First-principles data

Q: What does transition-state theory on rev-vdW-DF2//r2SCAN+rVV10 give for the reaction Ru(tmm)(CO)3 → Ru(tmm)(CO)2* + CO (Ru(tmm)(CO)3 = tricarbonyl(trimethylenemethane)ruthenium) at a full inhibitor layer of aniline (bound by aniline → C6H6N* + H*; 1.4 per nm²), less one molecule per cell, on dried amorphous SiO2, with strained, exposed Si and 1.4 free OH per nm² (1.45 nm² cell, gas at 10 Pa) (remark: not checked against measurements; an unconfirmed saddle; one patch of a glass that a learned potential made; the slab has a lower form; with estimated vibrations)?
A: The log k (base 10, k in s⁻¹) for the surface reaction from the adsorbed state at 250 °C is -4.0.

Q: What does transition-state theory on optB88-vdW//r2SCAN+rVV10 give for the reaction N-H* + Ru(chd)(CO)3 → N-Ru(CO)3(chd·H)* (Ru(chd)(CO)3 = tricarbonyl(1,3-cyclohexadiene)ruthenium) on a-Si₃N₄ surface bearing 4.3 NH₂ groups and 4.3 NH groups per nm² (1.16 nm² supercell, gas pressure 10 Pa) (remark: r2SCAN+rVV10 missed its lab check on sticking probabilities; a lower path may exist; its edge-sharing tetrahedra may be unusually reactive; one patch of a glass that a learned potential made; the slab has a lower form; with estimated vibrations)?
A: The log k (base 10, k in s⁻¹) for the surface reaction from the adsorbed state at 250 °C is -8.2.

Task: estimate the transition-state theory on optB88-vdW//r2SCAN+rVV10 result for the reaction O-H* + MoOCl4 → O-MoOCl3* + HCl at a full inhibitor layer of ethanol (bound by EtOH + OH* → C2H5O* + H2O; 5.4 per nm²) on a-Al₂O₃ with a surface OH coverage of 7.2 per nm² (1.11 nm² supercell, gas pressure 10 Pa) (remark: not checked against measurements; an unconfirmed saddle; one patch of a glass that a learned potential made; the slab has a lower form; with estimated vibrations).
Answer: log k (base 10, k in s⁻¹) for the surface reaction from the adsorbed state at 400 °C 9.3

Task: estimate the transition-state theory on optB88-vdW//r2SCAN+rVV10 result for the reaction hexyne → C6H9* + H* (by C-H scission, with the H going to the surface's N; hexyne = 3-hexyne) on clean TiN(100) surface (1.16 nm² supercell, gas pressure 10 Pa) (remark: r2SCAN+rVV10 missed its lab check on sticking probabilities; with estimated vibrations).
Answer: log k (base 10, k in s⁻¹) for the surface reaction from the adsorbed state at 250 °C 2.0

Q: What does transition-state theory on optB88-vdW//r2SCAN+rVV10 give for the reaction HfI4 → HfI3* + I* at a full inhibitor layer of (dimethylamino)trimethylsilane (bound by SiMe3(NMe2) → SiC5H14N* + ½ H2; 1.9 per nm²) on bare (0001) face of ruthenium (1.57 nm² supercell, gas pressure 10 Pa) (remark: not checked against measurements; from a constrained structure, not a true saddle; the inhibitors move aside, over an unknown barrier; the top may be a constrained point on the way into the layer; with estimated vibrations)?
A: The log k (base 10, k in s⁻¹) for the surface reaction from the adsorbed state at 250 °C is 12.4 and the log10 of the fraction of impinging molecules that react at 250 °C is -1.3.

Q: What does transition-state theory on HSE06-D3(BJ)//r2SCAN+rVV10 give for the reaction tBuCOOH → O2CtBu* + H* (by O-H scission; tBuCOOH = pivalic acid) on a-HfO₂ with a surface OH coverage of 6.7 per nm² (1.19 nm² supercell, gas pressure 10 Pa) (remark: r2SCAN+rVV10 missed its lab check on sticking probabilities; a lower path may exist; an unconfirmed saddle; one patch of a glass that a learned potential made; other bonds change too; with estimated vibrations)?
A: The log k (base 10, k in s⁻¹) for the surface reaction from the adsorbed state at 250 °C is 11.3.

Q: What does transition-state theory on rev-vdW-DF2//r2SCAN+rVV10 give for the reaction Hf(NMe2)4 → C8H23HfN4* + H* (by C-H scission; Hf(NMe2)4 = tetrakis(dimethylamido)hafnium) at a full inhibitor layer of pyrrole (bound by pyrrole → C4H4N* + ½ H2; 4.7 per nm²), less one molecule per cell, on bare (110) face of tungsten (1.48 nm² supercell, gas pressure 10 Pa) (remark: not checked against measurements; with estimated vibrations)?
A: The log k (base 10, k in s⁻¹) for the surface reaction from the adsorbed state at 250 °C is 3.0.